{"compound": "C13H14Cl2CoN2", "space_group": "Imm2", "method": "r²SCAN+rVV10", "rms displacement at 298 K (Cl, a) [Å]": 0.155, "rms displacement at 298 K (Cl, b) [Å]": 0.178, "rms displacement at 298 K (Cl, c) [Å]": 0.172}
{"compound": "RbLiSO4", "space_group": "P21/c, #14", "method": "DFT-r2SCAN", "rms displacement at 298 K (S, a) [Å]": 0.110, "rms displacement at 298 K (S, b) [Å]": 0.111, "rms displacement at 298 K (S, c) [Å]": 0.110, "rms displacement at 298 K (O, a) [Å]": 0.145, "rms displacement at 298 K (O, b) [Å]": 0.162, "rms displacement at 298 K (O, c) [Å]": 0.160}
{"compound": "AgFe(CO3)2", "space_group": "R-3, #148", "method": "r²SCAN+U", "rms displacement at 298 K (O, c) [Å]": 0.119, "rms displacement at 298 K (O, perpendicular to c) [Å]": 0.087}
{"compound": "LaIrF7", "space_group": "P21/c", "method": "DFT-r2SCAN", "rms displacement at 298 K (La, a) [Å]": 0.081, "rms displacement at 298 K (La, b) [Å]": 0.088, "rms displacement at 298 K (La, c) [Å]": 0.085, "rms displacement at 298 K (Ir, a) [Å]": 0.086, "rms displacement at 298 K (Ir, b) [Å]": 0.087, "rms displacement at 298 K (Ir, c) [Å]": 0.079}
{"compound": "BiGaO3", "space_group": "Pmc21, #26", "method": "DFT-r2SCAN", "rms displacement at 298 K (Bi, a) [Å]": 0.090, "rms displacement at 298 K (Bi, b) [Å]": 0.087, "rms displacement at 298 K (Bi, c) [Å]": 0.070, "rms displacement at 298 K (Ga, a) [Å]": 0.063, "rms displacement at 298 K (Ga, b) [Å]": 0.066, "rms displacement at 298 K (Ga, c) [Å]": 0.077}
{"compound": "Na2O2", "space_group": "P-62m, #189", "method": "DFT-r2SCAN", "rms displacement at 298 K (Na, c) [Å]": 0.103, "rms displacement at 298 K (Na, perpendicular to c) [Å]": 0.102, "rms displacement at 298 K (O, c) [Å]": 0.092, "rms displacement at 298 K (O, perpendicular to c) [Å]": 0.102}
{"compound": "Ba3MnSn2O9", "space_group": "P-3m1", "method": "r²SCAN+U", "rms displacement at 298 K (Ba, c) [Å]": 0.068, "rms displacement at 298 K (Ba, perpendicular to c) [Å]": 0.068, "rms displacement at 298 K (Mn, c) [Å]": 0.054, "rms displacement at 298 K (Mn, perpendicular to c) [Å]": 0.053, "rms displacement at 298 K (Sn, c) [Å]": 0.050, "rms displacement at 298 K (Sn, perpendicular to c) [Å]": 0.050}
{"compound": "stillwellite-type PrGeBO5", "space_group": "P31", "method": "DFT-r2SCAN", "rms displacement at 298 K (Pr, c) [Å]": 0.069, "rms displacement at 298 K (Pr, perpendicular to c) [Å]": 0.068, "rms displacement at 298 K (Ge, c) [Å]": 0.056, "rms displacement at 298 K (Ge, perpendicular to c) [Å]": 0.066, "rms displacement at 298 K (B, c) [Å]": 0.065, "rms displacement at 298 K (B, perpendicular to c) [Å]": 0.070}